Relaxed structures from a DFT study of these cases:
- a 2-atom Al cluster on Si(111), with one H on each top Si atom
- a single Al adatom on Si(111), with one H on each top Si atom
- a 3-atom Al cluster on Si(111), with one H on each top Si atom
- a 4-atom Al cluster on Si(111), with one H on each top Si atom
- a 5-atom Al cluster on Si(111), with one H on each top Si atom
- a 6-atom Al cluster on Si(111), with one H on each top Si atom

They can include metastable forms and reference structures, such as a clean host or a free molecule. Learned potentials proposed many of the starting structures, and made any amorphous part.

A slab (Al3H18Si54, net moment 1 μB), relaxed in r2SCAN+rVV10 with the first 27 atoms held:
75
Lattice="11.531 0 0 -5.7655 9.9861 0 0 0 28.5" pbc="T T F"
H 1.922 1.11 2
H 5.766 1.11 2
H 9.609 1.11 2
H 0 4.438 2
H 3.844 4.438 2
H 7.687 4.438 2
H -1.922 7.767 2
H 1.922 7.767 2
H 5.766 7.767 2
Si 1.922 1.11 3.496
Si 5.766 1.11 3.496
Si 9.609 1.11 3.496
Si 0 4.438 3.496
Si 3.844 4.438 3.496
Si 7.687 4.438 3.496
Si -1.922 7.767 3.496
Si 1.922 7.767 3.496
Si 5.766 7.767 3.496
Si 0 0 4.28
Si 3.844 0 4.28
Si 7.687 0 4.28
Si -1.922 3.329 4.28
Si 1.922 3.329 4.28
Si 5.766 3.329 4.28
Si -3.844 6.657 4.28
Si 0 6.657 4.28
Si 3.844 6.657 4.28
Si 3.844 0 6.628
Si 11.525 -0.001 6.639
Si -1.909 3.33 6.62
Si 1.926 3.31 6.632
Si 5.748 3.333 6.619
Si -3.839 6.659 6.631
Si 0.01 6.656 6.62
Si 3.852 6.669 6.637
Si 1.917 9.98 6.62
Si 7.682 2.226 7.337
Si -0.001 2.214 7.437
Si 3.849 2.21 7.441
Si -1.91 5.548 7.401
Si 1.934 5.536 7.381
Si 5.772 5.548 7.42
Si -3.845 8.878 7.417
Si -0.003 8.871 7.407
Si 3.834 8.89 7.449
Si 7.662 2.175 9.653
Si 1.952 5.521 9.718
Si -1.884 5.554 9.75
Si 0.001 2.21 9.799
Si 3.886 2.188 9.802
Si 5.753 5.558 9.781
Si -3.838 8.881 9.767
Si -0.011 8.903 9.751
Si 3.833 8.92 9.836
Si 7.71 4.407 10.406
Si 1.936 1.107 10.549
Si 0.034 4.443 10.52
Si 3.852 4.416 10.535
Si 1.891 7.739 10.477
Si -1.915 7.769 10.521
Si 5.81 1.095 10.63
Si 9.569 1.191 10.624
Si 5.775 7.782 10.553
H 7.769 4.299 11.939
H 1.931 1.083 12.044
H 0.073 4.497 12.01
H 3.824 4.46 12.029
H 1.873 7.666 11.986
H 5.823 7.748 12.047
H -1.907 7.763 12.017
Al 8.57 2.529 12.664
Al 3.016 9.692 12.712
Al 6.491 1.053 13.004
H -1.818 3.401 13.343
H 5.519 0.814 14.234

A slab (Al5H18Si54, net moment 1 μB), relaxed in r2SCAN+rVV10 with the first 27 atoms held:
77
Lattice="11.531 0 0 -5.7655 9.9861 0 0 0 28.5" pbc="T T F"
H 1.922 1.11 2
H 5.766 1.11 2
H 9.609 1.11 2
H 0 4.438 2
H 3.844 4.438 2
H 7.687 4.438 2
H -1.922 7.767 2
H 1.922 7.767 2
H 5.766 7.767 2
Si 1.922 1.11 3.496
Si 5.766 1.11 3.496
Si 9.609 1.11 3.496
Si 0 4.438 3.496
Si 3.844 4.438 3.496
Si 7.687 4.438 3.496
Si -1.922 7.767 3.496
Si 1.922 7.767 3.496
Si 5.766 7.767 3.496
Si 0 0 4.28
Si 3.844 0 4.28
Si 7.687 0 4.28
Si -1.922 3.329 4.28
Si 1.922 3.329 4.28
Si 5.766 3.329 4.28
Si -3.844 6.657 4.28
Si 0 6.657 4.28
Si 3.844 6.657 4.28
Si -0.003 0.007 6.633
Si -1.914 3.328 6.629
Si 1.906 3.331 6.624
Si 5.768 3.333 6.623
Si -0.006 6.652 6.627
Si 3.856 6.66 6.636
Si 7.688 6.651 6.633
Si -1.926 9.98 6.624
Si 1.924 9.979 6.625
Si -0.003 2.219 7.448
Si 3.837 2.224 7.367
Si 7.689 2.215 7.387
Si -1.924 5.543 7.429
Si 5.774 5.54 7.443
Si 1.926 5.553 7.394
Si -3.849 8.872 7.408
Si -0.001 8.873 7.405
Si 3.845 8.88 7.426
Si 3.81 2.225 9.7
Si 7.717 2.217 9.727
Si 1.904 5.552 9.737
Si -0.05 2.192 9.827
Si -1.949 5.538 9.788
Si 5.771 5.529 9.816
Si -3.85 8.865 9.755
Si -0.006 8.862 9.757
Si 3.845 8.905 9.78
Si 5.756 1.134 10.395
Si 1.923 1.098 10.511
Si -0.007 4.443 10.532
Si 3.814 4.424 10.502
Si -1.932 7.764 10.532
Si 1.929 7.768 10.517
Si 5.758 7.773 10.542
Si 7.694 4.389 10.638
Si 9.552 1.1 10.69
H 5.547 1.022 11.951
H 2.048 1.082 12.003
H 3.766 4.365 12.001
H 0.068 4.536 12.026
H -1.931 7.781 12.029
H 1.913 7.755 12.018
H 5.777 7.822 12.035
Al 8.586 3.203 12.711
Al -0.775 1.707 12.994
Al 6.39 4.325 13.06
Al 8.519 0.643 13.261
H 5.655 5.677 13.414
Al 6.171 1.725 13.509
H 7.971 4.37 13.847

A slab (Al6H18Si54), relaxed in r2SCAN+rVV10 with the first 27 atoms held:
78
Lattice="11.531 0 0 -5.7655 9.9861 0 0 0 28.5" pbc="T T F"
H 1.922 1.11 2
H 5.766 1.11 2
H 9.609 1.11 2
H 0 4.438 2
H 3.844 4.438 2
H 7.687 4.438 2
H -1.922 7.767 2
H 1.922 7.767 2
H 5.766 7.767 2
Si 1.922 1.11 3.496
Si 5.766 1.11 3.496
Si 9.609 1.11 3.496
Si 0 4.438 3.496
Si 3.844 4.438 3.496
Si 7.687 4.438 3.496
Si -1.922 7.767 3.496
Si 1.922 7.767 3.496
Si 5.766 7.767 3.496
Si 0 0 4.28
Si 3.844 0 4.28
Si 7.687 0 4.28
Si -1.922 3.329 4.28
Si 1.922 3.329 4.28
Si 5.766 3.329 4.28
Si -3.844 6.657 4.28
Si 0 6.657 4.28
Si 3.844 6.657 4.28
Si 7.682 0.005 6.624
Si 1.926 3.332 6.629
Si 5.771 3.33 6.631
Si 9.607 3.327 6.627
Si 0.008 6.66 6.628
Si 3.84 6.65 6.638
Si 7.683 6.66 6.628
Si -5.765 9.984 6.622
Si -1.922 9.983 6.629
Si 0.001 2.217 7.399
Si 3.848 2.219 7.404
Si 7.69 2.22 7.428
Si 1.916 5.542 7.441
Si 5.769 5.545 7.431
Si -1.917 5.551 7.389
Si -3.848 8.878 7.413
Si 0.003 8.879 7.415
Si 3.839 8.881 7.388
Si -1.925 5.563 9.726
Si 3.831 8.904 9.725
Si -0.026 2.188 9.762
Si 3.852 2.216 9.751
Si 7.712 2.207 9.801
Si 1.904 5.528 9.808
Si 5.758 5.542 9.795
Si -3.833 8.85 9.762
Si -0.01 8.864 9.763
Si 1.931 1.091 10.496
Si 5.766 1.1 10.532
Si 3.837 4.423 10.544
Si 1.924 7.772 10.523
Si 5.742 7.784 10.513
Si -0.037 4.424 10.614
Si 7.714 4.466 10.603
Si -1.918 7.766 10.589
Si 9.605 1.109 10.674
H 1.972 1.119 12
H 5.731 1.101 12.029
H 3.843 4.396 12.043
H 1.948 7.802 12.02
H 5.696 7.815 12.009
H 9.513 0.039 12.088
Al -0.318 2.706 12.649
Al 8.549 3.174 12.723
Al -0.853 5.166 12.917
Al 7.917 5.626 12.916
Al -1.874 7.533 13.025
Al 9.566 0.944 13.504
H 0.019 4.038 13.855
H 7.651 4.208 13.857
H -1.815 8.643 14.151
